RuBaLi2Si (P4/nmm) was studied in r²SCAN, where its G equals 15 GPa and its E-modulus equals 38 GPa.
Within HSE, Sn2GeO6 (Pbcn) is found to have a theoretical band gap E_g of 3.34 eV.
the Co2GeSe(120) surface (Pmn2_1) was studied in r²SCAN+rVV10, where its specific surface energy equals 1.19 J/m2.
InGaTe2 (P2/m) was studied in r²SCAN+rVV10, where its total magnetic moment per atom equals 0.00 μB per atom.
Within r²SCAN+rVV10, ZnIrMg2 (Fm-3m) is found to have a theoretical band gap E_g of 0.00 eV.
V11RhTm6K12Rb6O48 (P31m) was studied in r²SCAN, where its crystal density equals 4.15 g/cm^3 and its formation energy with respect to competing phases equals 16 meV/atom.
Within r²SCAN, Zr9PdMg20O40 (C2/m) is found to have an enthalpy of formation of -3.08 eV per atom.
Within r²SCAN, a (1-10) slab of Na2MoO4 (sodium molybdate) (P-1) is found to have an IP of 7.09 eV.
Within r²SCAN+U, MoMgLa2O6 (P2_1/c) is found to have a crystal density of 6.44 g/cm^3 and a formation energy with respect to competing phases of -16 meV/atom.
Cu at infinite dilution in PtCo2Fe (P4/mmm) was studied in r²SCAN, where its Cu solution enthalpy equals 0.09 eV, its Cu dissolution enthalpy under solute-saturated conditions equals 0.26 eV, its lattice volume change per dissolved copper atom equals 1.1 Å3 and its enthalpy of solution at saturation relative to that from the pure element equals 0.17 eV.
Within r²SCAN+rVV10, Al5Ag3S9 (Cc) is found to have a G of 21 GPa and an E-modulus of 55 GPa.
the BiAl4Sb3(010) surface (Pmn2_1) was studied in r²SCAN+rVV10, where its IP equals 4.83 eV.
Within r²SCAN+rVV10, La6SiTe7 (R3) is found to have an enthalpy of formation of -1.75 eV per atom.
Within r²SCAN, the ZnMg3N(100) surface (Pm-3m) is found to have a specific surface energy of 0.84 J/m2.
Within r²SCAN+D4, Zr2(OH)2C (R-3m) is found to have a total magnetic moment per atom of 0.00 μB per atom.
Within r²SCAN, Ra3Ge2Po6 (R-3c) is found to have a cell volume per atom of 44.6 A^3/atom.